DFT results

S substituting for N in Mg2SnSiN4 [I-4] (1 in 20) was studied in BLYP (remark: doubtful: it includes the strain energy of another functional's geometry), where its substitution energy E_sub equals 1.92 eV.
Within optB88-vdW, lanthanum incorporated on the barium sublattice in BaAlBO3F2 [P-62c] (16.7% La) (remark: doubtful: the moment doesn't fit the electron count, so bands are partly filled on this k-mesh) is found to have a total magnetic moment per cell of 0.889 Bohr magnetons and a highest spin moment of any atom of 0.739 Bohr magnetons.
A (001) slab of zinc metaphosphate (ZnP2O6) [C2/c] (9.5 Å film) was studied in DFT-PBE, where its VBM depth below vacuum equals 7.25 eV.
A two-dimensional crystal of GeBi2Te4 [R-3m] (1 layer) was studied in HSEsol, where its VBM depth below vacuum equals 5.59 eV.
Within DFT-r2SCAN, a neutral palladium vacancy (4-fold site) in palladium silicide (Pd2Si) [Pnma] (24-atom cell, Pd-rich) is found to have a formation energy E_f of 1.70 eV.
Within DFT-PBE, Ge7Si3 [R3m] is found to have a calculated widest band gap in the vicinity of the Fermi level of 0.385 eV and a calculated electronic gap between occupied and empty levels of 0.385 eV.
Within DFT-PBEsol, Ag substituting for Pd (next to 4 Pd and 8 Ti) in Ti2Pd3 [Cmcm] (8.33% Ag) is found to have a mean density of states in a window of roughly ±0.4 eV centred on EF of 0.901 states/eV per atom.
Within DFT-PBE, CdSnTe3 [R3m] is found to have a volume per atom of 30.9 Å³ per atom.